{"formula": "WSc3B7", "sg": "Cmcm", "xc": "r2SCAN meta-GGA", "plasma frequency [eV]": 1.72, "root mean square (RMS) electron velocity on the Fermi surface [×10⁵ m/s]": 3.25, "ρλ [×10⁻¹⁶ Ω m²]": 58.6, "minimum plasma frequency [eV]": 1.47, "highest plasma frequency ωp in any direction [eV]": 2.09, "ρ × λ (best axis) [×10⁻¹⁶ Ω m²]": 41.9}
{"formula": "InRhSr6Ba2", "sg": "Fm-3m", "xc": "r2SCAN meta-GGA", "plasma frequency [eV]": 2.11, "root mean square (RMS) electron velocity on the Fermi surface [×10⁵ m/s]": 3.35, "ρλ [×10⁻¹⁶ Ω m²]": 40.3, "spin polarization of the current [%]": 37}
{"formula": "Ga5Rh6Si", "sg": "Immm", "xc": "r2SCAN meta-GGA", "plasma frequency [eV]": 5.47, "root mean square (RMS) electron velocity on the Fermi surface [×10⁵ m/s]": 7.00, "ρλ [×10⁻¹⁶ Ω m²]": 12.3, "minimum plasma frequency [eV]": 4.65, "highest plasma frequency ωp in any direction [eV]": 6.82, "ρ × λ (best axis) [×10⁻¹⁶ Ω m²]": 7.56}
{"formula": "Mg2ZnGa3", "sg": "Fmmm", "xc": "r2SCAN meta-GGA", "plasma frequency [eV]": 6.93, "root mean square (RMS) electron velocity on the Fermi surface [×10⁵ m/s]": 11.0, "ρλ [×10⁻¹⁶ Ω m²]": 12.1, "minimum plasma frequency [eV]": 6.48, "highest plasma frequency ωp in any direction [eV]": 7.49, "ρ × λ (best axis) [×10⁻¹⁶ Ω m²]": 10.9}
{"formula": "Cu2CaAs2", "sg": "I4/mmm", "xc": "r2SCAN meta-GGA", "plasma frequency [eV]": 3.95, "root mean square (RMS) electron velocity on the Fermi surface [×10⁵ m/s]": 5.55, "ρλ [×10⁻¹⁶ Ω m²]": 18.8, "minimum plasma frequency [eV]": 3.80, "highest plasma frequency ωp in any direction [eV]": 4.03, "ρ × λ (best axis) [×10⁻¹⁶ Ω m²]": 18.6}
{"formula": "Ni3CaB2", "sg": "P6/mmm", "xc": "r2SCAN meta-GGA", "plasma frequency [eV]": 4.29, "root mean square (RMS) electron velocity on the Fermi surface [×10⁵ m/s]": 4.27, "ρλ [×10⁻¹⁶ Ω m²]": 13.8, "minimum plasma frequency [eV]": 2.83, "highest plasma frequency ωp in any direction [eV]": 6.26, "ρ × λ (best axis) [×10⁻¹⁶ Ω m²]": 8.19}
{"formula": "Rh2MnTi", "sg": "P4/mmm", "xc": "r2SCAN meta-GGA", "plasma frequency [eV]": 2.22, "root mean square (RMS) electron velocity on the Fermi surface [×10⁵ m/s]": 3.69, "ρλ [×10⁻¹⁶ Ω m²]": 41.3, "minimum plasma frequency [eV]": 1.87, "highest plasma frequency ωp in any direction [eV]": 2.38, "ρ × λ (best axis) [×10⁻¹⁶ Ω m²]": 33.3}
{"formula": "CaZn2Ga", "sg": "Amm2", "xc": "r2SCAN meta-GGA", "plasma frequency [eV]": 4.31, "root mean square (RMS) electron velocity on the Fermi surface [×10⁵ m/s]": 6.57, "ρλ [×10⁻¹⁶ Ω m²]": 18.4, "minimum plasma frequency [eV]": 3.62, "highest plasma frequency ωp in any direction [eV]": 5.21, "ρ × λ (best axis) [×10⁻¹⁶ Ω m²]": 12.9}
{"formula": "Na3CeRh2Se6", "sg": "C2/m", "xc": "r2SCAN meta-GGA", "plasma frequency [eV]": 0.57, "root mean square (RMS) electron velocity on the Fermi surface [×10⁵ m/s]": 0.98, "ρλ [×10⁻¹⁶ Ω m²]": 218, "minimum plasma frequency [eV]": 0.43, "highest plasma frequency ωp in any direction [eV]": 0.64, "ρ × λ (best axis) [×10⁻¹⁶ Ω m²]": 187}
{"formula": "Ag2Pd2Mg3", "sg": "C2/m", "xc": "r2SCAN meta-GGA", "plasma frequency [eV]": 6.83, "root mean square (RMS) electron velocity on the Fermi surface [×10⁵ m/s]": 10.6, "ρλ [×10⁻¹⁶ Ω m²]": 11.5, "minimum plasma frequency [eV]": 6.22, "highest plasma frequency ωp in any direction [eV]": 7.47, "ρ × λ (best axis) [×10⁻¹⁶ Ω m²]": 9.71}
{"formula": "RuNi2CoLa8", "sg": "P2/m", "xc": "r2SCAN meta-GGA", "plasma frequency [eV]": 2.44, "root mean square (RMS) electron velocity on the Fermi surface [×10⁵ m/s]": 3.04, "ρλ [×10⁻¹⁶ Ω m²]": 26.7, "minimum plasma frequency [eV]": 2.10, "highest plasma frequency ωp in any direction [eV]": 2.81, "ρ × λ (best axis) [×10⁻¹⁶ Ω m²]": 20.0}
{"formula": "NpBiCeN2", "sg": "I4mm", "xc": "r2SCAN meta-GGA", "plasma frequency [eV]": 3.51, "root mean square (RMS) electron velocity on the Fermi surface [×10⁵ m/s]": 5.18, "ρλ [×10⁻¹⁶ Ω m²]": 25.3, "minimum plasma frequency [eV]": 0.46, "highest plasma frequency ωp in any direction [eV]": 4.28, "ρ × λ (best axis) [×10⁻¹⁶ Ω m²]": 17.2}